Simulation summary

| compound | space group | theory | remark | energy of mixing ΔE_mix (reference states: GaSb and GaAs, both in space group F-43m) [meV/atom] |
|---|---|---|---|---|
| cubic Ga4Sb3As | #215 | LDA | doubtful: it includes the strain energy of another functional's geometry | 20.23 |
| CuAu-ordered Ga2SbAs | #115 | vdW-DF-cx | - | 29.62 |